First-principles data

Task: estimate the RPBE+D3 result for Ga4SbAs3 (P3m1).
Answer: energy of formation -0.28 eV per atom

Task: estimate the PBE+D3(BJ) result for Ca₆O₄SeS (P3̄m1).
Answer: hole mass (harmonic mean over directions) 0.576 m_e

Task: estimate the GFN1-xTB (tight binding) result for AlB₃N₄ (Imm2) (external pressure of 1 GPa) (remark: doubtful: it relaxed to a cell whose proportions differ from the given one's by over 8%).
Answer: volume 10.8 Å³ per atom

Q: What does PW91 give for Ti₂BiNaO₆ (P4mm) (remark: doubtful: it relaxed to a cell whose proportions differ from the given one's by over 8%; without LO-TO splitting)?
A: The top optical phonon is 774 cm⁻¹.

Q: What does optB88-vdW give for HfZr2TaSe8 (P2/m)?
A: The volume is 25.0 Å³ per atom.

Q: What does GGA-PBEsol give for CuBSi (P6₃/mmc)?
A: The energy of formation is 0.39 eV per atom.

Q: What does DFT-LDA give for Cu₂Ni₂Ru (C2/m)?
A: The net moment is 0.14 μB per atom.

Q: What does GGA-PBEsol give for ScYO₃ (Pm3̄m)?
A: The energy of formation is -3.18 eV per atom.